Computed values

Compound  Symmetry  Case  Method  Remark  Result  observed
TaWCo6  #25  +2% biaxial strain in the (001) plane, other dimensions held  DFT (PBEsol)  -  average nearest-neighbour interatomic distance 2.502 Å; min. W–1NN distance 2.542 Å; distance from tungsten to the furthest atom in its first coordination sphere 2.596 Å  -
CuInBr4  #12  -  optB88-vdW  -  VRH shear modulus G 9.49 GPa; Hill-averaged Young's modulus 24.92 GPa; Poisson's ratio νH in the Hill approximation 0.312  -
YLu2Hg3  P4/mmm  -  SevenNet-l3i5 (machine-learned potential)  -  VRH shear modulus G 14.16 GPa; Hill-averaged Young's modulus 39.78 GPa; elastic stiffness c11 80.94 GPa; elastic stiffness c12 63.24 GPa; elastic stiffness c13 63.70 GPa; elastic stiffness c33 81.59 GPa  -
LuCuO2  #166  -  DFT (r2SCAN)  -  electron band mass 0.68 m0  -
Ru2CuNiAl4  #99  -  DFT (PBEsol)  -  lowest zone-center optical phonon frequency (negative if imaginary) 104.4 1/cm  -
Ca2CdCuO4  #65  -  SevenNet-l3i5 (machine-learned potential)  -  formation energy -1.7 eV/atom  -
powellite (CaMoO4)  -  +1.6% biaxial strain in the (100) plane, other dimensions held  DFT (r2SCAN)  -  electron band mass 2.60 m0  -
Pt4B  #166  -  DFT (r2SCAN)  -  unit-cell edge length a 5.561 Å; lattice constant c 15.87 Å; density 18.55 g/cm^3; average nearest-neighbour interatomic distance 2.270 Å  -
Sn6GeSi5  #156  -  PET-MAD-S 1.6 (machine-learned potential)  -  elastic stiffness c44 24.10 GPa; Poisson's ratio νH in the Hill approximation 0.281; empirically predicted hardness HV 4.356 GPa; vL (polycrystal) 4.519 km/s; shear sound speed (polycrystalline) 2.492 km/s; Debye characteristic temperature from elastic data 273.7 K  -
VCo5Ga6  #71  -  PET-OMat-S (machine-learned potential)  -  VRH shear modulus G 52.37 GPa; Hill-averaged Young's modulus 141.5 GPa; Poisson's ratio νH in the Hill approximation 0.351; vL (polycrystal) 5.180 km/s; shear sound speed (polycrystalline) 2.482 km/s; Debye characteristic temperature from elastic data 358.7 K  -
Mg4LaIn3  P4/mmm  -  PET-OMat-S (machine-learned potential)  -  lowest zone-center optical phonon frequency (negative if imaginary) 45.03 1/cm  -
C13H16Ru  #19  -  rVV10  -  electron band mass 3.38 m0  -
RuWMoO8  #8  -0.75% biaxial strain in the (100) plane  DFT-LDA  -  average DOS within approximately ±0.4 eV of the Fermi level 0.246 states/eV per atom  -
CoPtNi2Si4  Pm  -  DFT-LDA  -  average DOS within approximately ±0.2 eV of the Fermi level 0.279 states/eV per atom  -
Rb2PdSSe  #8  -  DFT (PBEsol)  doubtful  electron band mass 0.66 m0  -
LaCuIn  #194  -  DFT (r2SCAN)  doubtful: the cell's symmetry or starting geometry may have kept it from a lower structure  V/N 25 Å³/atom  -
hexagonal HgO  -  +1.5% biaxial strain in the (10-10) plane, other dimensions held  DSH  -  calculated E_gap 3.4 eV  unstrained HgO (Pnma): band gap 2.2 eV
RuPt  P4/mmm  +3.38% shear strain between [001] and [100]  PBEsol+DMFT  -  largest local d moment surviving at long times in the paramagnet 0.245 μB; largest equal-time local magnetic moment of any d shell 1.620 μB; quasiparticle mass enhancement 1/Z 1.202  -
Mg4Zn3CdSe8  #5  -  hybrid DFT (HSE06)  -  min. Se–1NN distance 2.466 Å; distance from selenium to the furthest atom in its first coordination sphere 2.637 Å  -
TiZr6Bi  #143  -  HSEsol  doubtful: it includes the strain energy of another functional's geometry  energy per atom referenced to the Pm-3 atomic arrangement 0.497 meV per atom  -
RhPdIn2  #123  started as P4/mmm (form 2)  PET-OMat-S (machine-learned potential)  -  formation energy -0.4 eV/atom  -
Al7N2P2As3  #8  on the lattice of Ga7N2P2As3  DFT-LDA  -  calculated smallest direct gap 0.911 eV  -
NaAl2TaO6  #148  -  DFT (PBEsol)  doubtful  electron band mass 1.73 m0  -
Sb4Ta2O11  #2  -  DFT (PBEsol)  -  V/N 14 Å³/atom  -